formula, space group, system, method, remark, result, observed
Ge2 S1 Te1, "Cm, no. 8", "(010) surface, 11.9 Å thick", LDA, -, surface formation energy 0.43 J m⁻², -
Pd2 Si4 Ti1 W1, "P4/mmm, no. 123", "point defect Cu_Pd (14-fold site), on 1 of 8 sublattice sites", GGA-PBEsol, -, electronic density of states near the Fermi level (within about 0.4 eV) 0.462 states/eV per atom, -
tantalum iridium telluride, -, free-standing 2D crystal, r²SCAN, -, calculated energy separation between the highest filled and lowest empty states 0.048 eV, -
Fe6 Ge4 Li1, "R-3m, no. 166", -, LDA, -, electronic density of states near the Fermi level (within about 0.4 eV) 0.799 states/eV per atom; DOS spin polarization near E_F -51.45 %; highest spin moment of any atom 1.611 μ_B, -
Ag6 Ga1 Sn1, "P-6m2, no. 187", -, r²SCAN, -, electronic density of states near the Fermi level (within about 0.4 eV) 0.293 states/eV per atom, -
P3 Ru3 Sc1 Zr2, "Amm2, no. 38", -, MACE-MPA-0 (machine-learned potential), -, isotropic shear modulus μ (Hill approximation) 89.89 GPa; VRH-averaged elastic modulus E 237.4 GPa; maximum phonon frequency at Γ (simulation cell) 359.7 cm⁻¹; energy relative to the composition-weighted average of ScRuP and ZrRuP in their P-62m forms -3.255 meV/atom; Voigt-Reuss-Hill Poisson ratio ν_VRH 0.321; polycrystalline P-wave velocity 6.731 km s⁻¹, -
Br1 Cd3 Cl3 F2, "Fmm2, no. 42", -, GGA-PBEsol, -, average ε_∞ 3.036, -
gallium antimonide, "I-4m2, no. 119", "(100) surface, 10.9 Å thick", GGA-PBEsol, doubtful, surface formation energy 0.40 J m⁻², -
Ni2GaAl, Fm-3m, "(110) surface, 4.1 Å film", PET-MAD-S 1.6 (machine-learned potential), -, surface formation energy 1.60 J m⁻², -
rocksalt zirconium nitride, "Fm-3m, no. 225", -, GGA-PBE, -, electronic density of states near the Fermi level (within about 0.4 eV) 0.325 states/eV per atom, -
Mo1 Ti1, "Cmmm, no. 65", "(100) surface, 10.9 Å thick", LDA, -, vacuum work function 3.95 eV, -
As2 Co2 Sr1, "I4/mmm, no. 139", "(101) surface, 3.8 Å thick", GGA-PBE, -, magnetization M 0.40 μB/atom, -
Fe1 Ni2 Pd2 Pt1, "C2, no. 5", "(100) surface, 4.3 Å thick", GGA-PBE, -, magnetization M 0.92 μB/atom, -
CrTaO4, Cmmm, "(100) surface, 9.8 Å film", PET-OMat-S (machine-learned potential), -, surface formation energy 2.00 J m⁻², -
Mg1 O2 Zn1, "P3m1, no. 156", "point defect N_O (next to 1 Mg and 3 Zn), N doping level: 2.78%", r²SCAN, -, total spin magnetic moment of the cell 1 μ_B; highest spin moment of any atom 0.558 μ_B, -
Ge5 Si1, "Imm2, no. 44", "(100) surface, film thickness: 8.0 Å, termination: H", LDA, -, VBM depth below vacuum 4.14 eV, -
sodium bismuth sulfide, "Fdd2, no. 43", -, r²SCAN, doubtful: it includes the strain energy of another functional's geometry, formation energy per atom -0.87 eV atom⁻¹, -
Ni1 O2 Sr1, "Cmcm, no. 63", "(001) surface, 5.6 Å thick", GGA-PBEsol, -, vacuum work function 3.39 eV, -
fcc copper, -, "(001) surface, 3.6 Å thick", r²SCAN, -, vacuum work function 4.67 eV, "work function = 4.6 eV (single crystal, (001) face)"
Bi1 Ca1 F1 Zn1, "P4/nmm, no. 129", "point defect Bi_i^×, vs. pure elements, 32 atoms/cell", GGA-PBEsol, doubtful, ΔE_f 2.67 eV, -
In1 Li1, "Pm-3m, no. 221", "(110) surface, 14.2 Å thick", r2SCAN+D4, doubtful: it includes the strain energy of another functional's geometry, surface formation energy 0.49 J m⁻², -
Hg1 Se3 Sn1, "P3m1, no. 156", "free-standing 2D crystal, 3-layer", LDA, -, calculated band gap E_g 0.00 eV, -
As2 Ga2 In3 P3, "Cm, no. 8", "(010) surface, 8.3 Å thick", HSE06@PBE, -, electron affinity 3.72 eV, -
Al2 As3 Ga1, "P3m1, no. 156", -, r²SCAN, -, a-axis length 4.013 Å; length of lattice vector c 9.824 Å; D_calc 4.223 g cm⁻³; average nearest-neighbour interatomic distance 2.455 Å; shortest interatomic distance 2.454 Å, -